Hf3TiIn (No. 63), (010) surface, 11.3 Å film | hybrid DFT (HSE06) | density of states within about 0.2 eV of the Fermi energy: 0.709 states/eV per atom
Ni3Si (I4/mmm) | TASK | density of states within about 0.2 eV of the Fermi energy: 0.854 states/eV per atom
CaY3, thin (0001)-oriented layer, about 11 Å thick ({0001} on the underlying hexagonal axes) | DFT (PBEsol) | density of states within about 0.2 eV of the Fermi energy: 2.621 states/eV per atom
Ti2Pd2In (P4/mbm), (100) surface, 7.4 Å film | HISS | density of states within about 0.2 eV of the Fermi energy: 0.593 states/eV per atom
MoGeSi (No. 129), (101) surface, 12.4 Å film | DFT (PBEsol) | density of states within about 0.2 eV of the Fermi energy: 0.390 states/eV per atom
Sn2HgBi2 (P4/mbm), (100) surface, 12.9 Å film | DFT (PBEsol) | density of states within about 0.2 eV of the Fermi energy: 0.356 states/eV per atom
Ru2IrSi3 (No. 123) | mBEEF | density of states within about 0.2 eV of the Fermi energy: 0.451 states/eV per atom
HfTi2Se, thin (110)-oriented layer, about 10 Å thick (on the ordered crystal's own axes) | mTASK | density of states within about 0.2 eV of the Fermi energy: 0.510 states/eV per atom